Computed values

Task: estimate the r2SCAN+rVV10 result for rock-salt GaN co-doped with 4.17 at.% Ca and 2.08 at.% Ta (cation basis) (no applied stress, one SQS realization with cell contents Ga45Ca2TaN48).
Answer: average Bader charge per Ga atom 1.74 e, average Bader charge per Ta atom 2.69 e, average Bader charge per Ca atom 1.43 e and average Bader charge per N atom -1.75 e